At the r²SCAN level, Ti14TaNb (Amm2) shows a mean atoms-in-molecules (AIM) basin volume for Ti of 16.2 Å^3, a mean atoms-in-molecules (AIM) basin volume for Ta of 28.7 Å^3 and a mean atoms-in-molecules (AIM) basin volume for Nb of 25.0 Å^3.